Computed values

transition-state theory on rev-vdW-DF2//r2SCAN+rVV10 run on clean (110) surface of molybdenum, reaction Mo(C6H6)2 → C12H11Mo* + H* (by C-H scission) at a full inhibitor layer of acetic acid (bound by AcOH → C2H3O* + O* + ½ H2; 3.9 per nm²), 1.54 nm² cell, gas at 10 Pa (remark: not checked against measurements; a structure isn't fully relaxed; the top may be a constrained point on the way into the layer; with estimated vibrations) finished: log10 of the reactive sticking probability at 250 °C = -17.7
LDA run on layered hexagonal (held flat) ZnO with Mg on 25% of the cation sites, stress-free, one quasi-random Zn36Mg12O48 cell (remark: not checked against measurements) finished: ΔE relative to wurtzite = 69.8 meV per formula unit
PBEsol on rescaled r2SCAN geometries run on titanium disilicide in Cmcm, O_i center, most stable site, O next to 2 Si and 2 Ti, O taken from H2O with release of H2 (remark: not checked against measurements) finished: energy of solution ΔE_sol (ZPE not included) = 1.96 eV, ZPE-corrected solution energy (ZPE from r2SCAN) = 1.76 eV
rev-vdW-DF2 run on Cl substituting for Sc at the coincidence interface of Al3Sc(111) with two sheets of graphene, one solute atom per 0.87 nm², matched at 3:16 surface cells, rotated by 30°, graphene strained by 1.8% and 1.8% (remark: the same calculation in r2SCAN missed its lab check; an idealized interface, with no sites tried inside the graphene) finished: free-surface minus interface segregation energy per solute atom (Rice-Wang, negative = embrittling), with the solute on the Al3Sc fracture surface = -0.44 eV
HSE06 run on tetragonal Hf0.5Zr0.5O2 (P42/nmc) doped with nitrogen on 6.25% of the anion sites, charge-balanced by oxygen vacancies on 3.12% of the O sites, stress-free, one quasi-random Hf16Zr16O58N4 cell (remark: not checked against measurements; the tetragonal cell is distorted, and is tetragonal only on average) finished: calculated bandgap (counting any defect levels) = 5.0 eV
r2SCAN+rVV10 run on m-ZrO2 (-101) slab in vacuum (P21/c, 8 cation layers), with 2 × (O replaced by 2 F) on each face per 35 Å² cell (remark: not checked against measurements) finished: mean bond length of F bound to 3 cations (inside the film) = 2.29 Å, mean Bader charge of F bound to 3 cations (inside the film) = -0.81 e
r2SCAN+rVV10 run on adsorbed BCl3 on the Si0.5Ge0.5(100)-2×1 surface with singly H-terminated dimers (one H per dimer atom), coverage 0.82 per nm², intact (remark: one random arrangement of the alloy) finished: total Bader charge summed over the adsorbate atoms, net of nuclear charge = -0.02 e, vacuum level shift upon adsorption = -0.01 eV
transition-state theory on rev-vdW-DF2//r2SCAN+rVV10 run on low-cristobalite SiO2(101) carrying 4.9 single silanol (≡Si–OH) sites per nm², etch step (*O)2TiF2 + HF(g) → (*O)TiF3 + *OH (HF breaking the Ti-O back bond; once the site has reacted with 1 HF; Ti in place of the reacting Si atom; the site also has a dative bond to *OH), 1.63 nm² cell (remark: r2SCAN+rVV10 missed its lab check on barriers) finished: log10 of the reaction rate per free site in s⁻¹ from the gas phase at 1 Torr and 250 °C = 3.4, log10 of the reaction rate per free site in s⁻¹ from the gas phase at 1 Torr and 600 °C = 3.0, decadic logarithm of the barrier-crossing rate constant in s⁻¹ from the adsorbed state at 25 °C = 4.1, decadic logarithm of the barrier-crossing rate constant in s⁻¹ from the adsorbed state at 250 °C = 7.7, decadic logarithm of the barrier-crossing rate constant in s⁻¹ from the adsorbed state at 600 °C = 9.7
r2SCAN+rVV10//rev-vdW-DF2 run on solid Co(C14H24N2)(C5H5) (C14H24N2 has SMILES C(C=NC1CCCCC1)=NC1CCCCC1), molecular crystal, space group P-1, 2 formula units per primitive cell (remark: the same calculation in rev-vdW-DF2 missed its lab check on differences between like compounds; melting and decomposition are ignored) finished: log10 vapour pressure (Pa) at 25 °C = -6.8, log10 vapour pressure (Pa) at 150 °C = 0.3, log10 vapour pressure (Pa) at 200 °C = 2.0, log10 vapour pressure (Pa) at 250 °C = 3.4, equilibrium sublimation temperature at p = 1 Torr = 476 K
PBEsol + transition-state theory with r2SCAN vibrations run on calcium monosilicide in Cmcm, Si on Ca's site paired with one Ca vacancy (remark: the same calculation in r2SCAN missed its lab check on diffusion in compounds; a lower path may exist) finished: lg D of the migrating defect in the [001] direction (c axis), D in cm² s⁻¹, 300 °C = -9.2
HSE06 on r2SCAN geometries run on a-InGaZnO (In:Ga:Zn = 4:1:1), Ga atom (neighbours O at 1.80, 1.86 and 1.87 Å; nearest metal Zn at 3.00 Å; 2.33 Å from the defect) with the most spin in its sphere at an O vacancy holding one H (charge 0; as H on metal; the missing O was bonded to 2 In, 1 Ga and 1 Zn; nearest metals Zn at 2.0 Å, In at 2.3 Å, In at 2.3 Å, Ga at 2.3 Å and Ga at 3.3 Å) (remark: a learned potential made the glass; it may ionize in a larger cell; this form is never the stable one in HSE06) finished: Ns↑ − Ns↓ in the atom's PAW sphere = 0.053 electrons, α minus β p-electron population in the atom's PAW sphere = 0.067 electrons, d component of the site-projected spin magnetisation (PAW sphere) = 0.013 electrons
ωB97M-V/SMD//B3LYP-D4 run on fourth transition state in the aqueous cleavage of the Si-O bond of Si(OH)2F-OSi(OH)3 (a cluster model of SiO2) by water, 3 further explicit waters, in pure water, associative path; at this point: Si-O breaks finished: Wiberg bond index (WBI) for the Si-O bond to the departing group = 0.21, IAO net charge q(Si) of the central atom = 1.97 e, q_IAO(leaving O) = -0.89 e
r2SCAN+rVV10 run on Ti-doped Pbcn Hf0.5Zr0.5O2 (9.38 cat.% Ti), stress-free, one quasi-random Zr15Hf14Ti3O64 cell finished: volume per cation = 35.89 Å^3
r2SCAN + Landauer transport run on Al substituting for Cu at the asymmetric 37° grain boundary (-4 -3 5)/(-1 0 1) in θ-CuAl2, lowest arrangement found, 6.94 antisite atoms per nm² (remark: this method missed its lab check on pure metals' clean boundaries; includes any change in the boundary's own structure; a lower structure may exist) finished: ΔRA relative to the clean boundary = 0.002 fΩ m²
B2GP-PLYP-D3(BJ)//ωB97X-D3(BJ) run on gas-phase dissociation ZrCpBr → ZrCp + Br (remark: not checked against measurements; a ground state's spin is unsure) finished: D_0 = 5.15 eV
B3LYP-D4/C-PCM run on first intermediate in the aqueous cleavage of the Si-O bond of Si(OH)F2-OSiH3 (a cluster model of SiO2) by water (helped by H3PO4), 3 further explicit waters, etchant at 1 mol/L, associative path; at this point: adduct finished: Si–O distance to the leaving group = 1.637 Å